DFT results

the gas-phase dissociative electron attachment e⁻ + Sn(tBu)(NMe2)2 → Sn(NMe2)2⁻ + tBu was studied in B2GP-PLYP-D3(BJ)//ωB97X-D3(BJ) (remark: not checked against measurements), where its minimum energy thermochemically required for the reaction at 0 K equals 0.14 eV.